| compound | symmetry | theory | result |
|---|---|---|---|
| Ru₂PtO₆ | P-3m1 | r2SCAN | average atomic basin volume of platinum from Bader analysis 12.8 Å3; average atomic basin volume of ruthenium from Bader analysis 10.4 Å3; average atomic basin volume of oxygen from Bader analysis 11.0 Å3 |
| Ag9Au4Zn11 | Cmmm | r2SCAN | average atomic basin volume of silver from Bader analysis 17.8 Å3; average atomic basin volume of gold from Bader analysis 20.1 Å3; average atomic basin volume of zinc from Bader analysis 12.9 Å3 |
| YBaGe₄N₇ | P6₃mc | r2SCAN | me* (∥ ab) 0.25 mₑ; electron mass parallel to the c-axis 0.32 mₑ |
| Pt₂BaP₂ | I4/mmm | r2SCAN | mean Bader charge on barium atoms 1.37 e; mean Bader charge on platinum atoms -0.51 e; mean Bader charge on phosphorus atoms -0.18 e |
| KH2SCl | Pmma | r²SCAN+rVV10 shifted to the HSE06 gap | direct-transition absorption onset at α = 1 × 10⁴ cm⁻¹ 6.08 eV; calculated offset of the absorption onset above the band gap 0.41 eV; direct-transition absorption onset at α = 10 × 10⁴ cm⁻¹ 6.75 eV; direct optical absorption coefficient α at λ = 589 nm 0.00 per μm; η_max of an ideal 0.5 μm thick solar cell (direct transitions only) 0.0 % |
| Ca2PdCu3As4 | P-4m2 | r2SCAN | real part of the dielectric function at 633 nm -0.77; absorptive part ε2 of the complex permittivity for 633 nm light 5.3 |
| BiSn₂Ag | R-3m | r²SCAN+rVV10 | total DOS at the Fermi energy calculated with SOC 0.46 per eV per atom |
| Sn₂HgSr₄ | R-3m | r2SCAN | calculated direct band gap with SOC 0.57 eV |